First-principles data

crystal & space group & system & method & remark & result \\
\hline
Ag2Cu3Al3 & R32 & - & DFT-PBEsol & - & softest optical mode frequency at q = 0 (negative if unstable) 51.69 cm⁻¹ \\
SnGe3O8 & Immm & - & DFT (r2SCAN) & - & length of lattice vector a 5.915 Å; b 6.321 Å; unit cell dimension c 6.423 Å; density ρ 6.424 g/cc; average nearest-neighbor distance ⟨d$_{NN}$⟩ 1.898 Å \\
tetragonal ordered Cd$_{0.4}$Hg$_{0.4}$Zn$_{0.2}$S & I-4m2, No. 119 & - & LDA+U & - & theoretical bandgap energy 0.4 eV \\
tetragonal ZnCu$_{2}$Pd$_{2}$ & I4/mmm, No. 139 & lattice parameters set to Pd$_{2}$Au$_{2}$Zn values & PET-OMat-S (machine-learned potential) & without LO-TO splitting & maximum zone-center phonon frequency (no LO-TO splitting) 140 cm⁻¹ \\